{"compound": "SrCu2Si2", "space_group": "#139", "system": "single-crystalline, (110) top surface, I ∥ [1-11], specularity parameter p = 0 at all surfaces", "method": "r²SCAN + a Boltzmann size-effect model", "remark": "not checked against measurements; its bulk resistivity comes from a calculation that missed its lab check", "295 K resistivity of a square nanowire, 5 nm × 5 nm cross-section [μΩ·cm]": 29.0, "295 K resistivity of a square nanowire, 10 nm × 10 nm cross-section [μΩ·cm]": 18.7, "295 K resistivity of a square nanowire, 20 nm × 20 nm cross-section [μΩ·cm]": 13.5}
{"compound": "Ag2ScAl", "space_group": "Fm-3m", "system": "(111) top surface, current in that plane and perpendicular to [10-1], single crystal with fully diffuse surfaces", "method": "r²SCAN + a Boltzmann size-effect model", "remark": "not checked against measurements; its bulk resistivity comes from a calculation that missed its lab check", "295 K resistivity of a square nanowire, 5 nm × 5 nm cross-section [μΩ·cm]": 46.3, "295 K resistivity of a square nanowire, 10 nm × 10 nm cross-section [μΩ·cm]": 31.6, "295 K resistivity of a square nanowire, 20 nm × 20 nm cross-section [μΩ·cm]": 24.1}
{"compound": "L12 TaIr3", "system": "Fuchs–Sondheimer p = 0, no grain-boundary scattering, averaged over orientations", "method": "PBEsol + a Boltzmann size-effect model", "remark": "not checked against measurements; its bulk resistivity comes from a calculation that missed its lab check", "295 K resistivity of a square nanowire, 5 nm × 5 nm cross-section [μΩ·cm]": 33.3, "295 K resistivity of a square nanowire, 10 nm × 10 nm cross-section [μΩ·cm]": 20.8, "295 K resistivity of a square nanowire, 20 nm × 20 nm cross-section [μΩ·cm]": 14.4, "295 K resistivity of a square nanowire, 50 nm × 50 nm cross-section [μΩ·cm]": 10.4}
{"compound": "β-WB", "space_group": "Cmcm", "system": "(010) top surface, current in that plane and perpendicular to [001], single crystal with fully diffuse surfaces", "method": "r²SCAN + a Boltzmann size-effect model", "remark": "not checked against measurements; its bulk resistivity comes from a calculation that missed its lab check", "295 K resistivity of a square nanowire, 5 nm × 5 nm cross-section [μΩ·cm]": 37.4, "295 K resistivity of a square nanowire, 10 nm × 10 nm cross-section [μΩ·cm]": 26.8, "295 K resistivity of a square nanowire, 20 nm × 20 nm cross-section [μΩ·cm]": 21.5}
{"compound": "stage-1 LiC6", "system": "(10-10) single crystal, in-plane transport perpendicular to [0001], fully diffuse surface scattering (p = 0)", "method": "r²SCAN + a Boltzmann size-effect model", "remark": "not checked against measurements; its bulk resistivity comes from a calculation that missed its lab check", "295 K resistivity of a square nanowire, 5 nm × 5 nm cross-section [μΩ·cm]": 16.4, "295 K resistivity of a square nanowire, 10 nm × 10 nm cross-section [μΩ·cm]": 9.48, "295 K resistivity of a square nanowire, 20 nm × 20 nm cross-section [μΩ·cm]": 5.91}
{"compound": "LaPt", "space_group": "#63", "system": "single-crystalline, (111) top surface, I ∥ [1-10], specularity parameter p = 0 at all surfaces", "method": "r²SCAN + a Boltzmann size-effect model", "remark": "not checked against measurements; its bulk resistivity comes from a calculation that missed its lab check", "295 K resistivity of a square nanowire, 5 nm × 5 nm cross-section [μΩ·cm]": 58.8, "295 K resistivity of a square nanowire, 10 nm × 10 nm cross-section [μΩ·cm]": 41.0, "295 K resistivity of a square nanowire, 20 nm × 20 nm cross-section [μΩ·cm]": 32.2}
{"compound": "lutetium monosilicide", "space_group": "#63", "system": "Fuchs–Sondheimer p = 0, no grain-boundary scattering, averaged over orientations", "method": "RPBE + a Boltzmann size-effect model", "remark": "not checked against measurements; its bulk resistivity comes from a calculation that missed its lab check", "295 K resistivity of a square nanowire, 5 nm × 5 nm cross-section [μΩ·cm]": 96.2, "295 K resistivity of a square nanowire, 10 nm × 10 nm cross-section [μΩ·cm]": 63.9, "295 K resistivity of a square nanowire, 20 nm × 20 nm cross-section [μΩ·cm]": 47.7, "295 K resistivity of a square nanowire, 50 nm × 50 nm cross-section [μΩ·cm]": 38.6}
{"compound": "delta-AuSn", "space_group": "#194", "system": "Fuchs–Sondheimer p = 0, no grain-boundary scattering, averaged over orientations", "method": "PBEsol + a Boltzmann size-effect model", "remark": "not checked against measurements; its bulk resistivity comes from a calculation that missed its lab check", "295 K resistivity of a square nanowire, 5 nm × 5 nm cross-section [μΩ·cm]": 32.5, "295 K resistivity of a square nanowire, 10 nm × 10 nm cross-section [μΩ·cm]": 21.4, "295 K resistivity of a square nanowire, 20 nm × 20 nm cross-section [μΩ·cm]": 15.9, "295 K resistivity of a square nanowire, 50 nm × 50 nm cross-section [μΩ·cm]": 12.7}